First-principles data

Formula	Symmetry	Method	Result
monoclinic SrLaN4	C2	r²SCAN	energy released on reaction with solid Cu 0.00 eV per Cu atom; first-step mass gain due to Cu uptake 0.0 %
PdS2 (001) covered by cubic BN (100)	-	r2SCAN+rVV10	work of interfacial separation 0.995 J m⁻²; shortest interfacial contact distance 1.84 angstrom; interfacial dipole energy -0.304 eV